First-principles data

DFT-HSE06 predicts that La on Zr's site next to interstitial H in ZrSiO4 (I41/amd) (charge +2, spin 1, about C1 symmetry, nucleus: Si with 4 O at 1.60 to 1.64 Å, 1.64 Å from the atom with the most spin) (remark: the defect's images may have set the spin's place; the isotropic part lacks core polarization) has a principal ²⁹Si hyperfine value (smallest in size) of 13.9 MHz, a principal ²⁹Si hyperfine value (middle in size) of 14.8 MHz and a principal ²⁹Si hyperfine value (largest in size) of 15.0 MHz.
DFT-HSE06 predicts that a nearest-neighbor Hf_Si–S_O pair in alpha-quartz silica (P3_221) (charge +3, spin 1/2, about C1 symmetry, nucleus: Si with 3 O at 1.59 Å and 1 S at 2.34 Å, 2.34 Å from the atom with the most spin) (remark: the isotropic part lacks core polarization) has a principal ²⁹Si hyperfine value (smallest in size) of 19.0 MHz, a principal ²⁹Si hyperfine value (middle in size) of 19.6 MHz and a principal ²⁹Si hyperfine value (largest in size) of 21.4 MHz.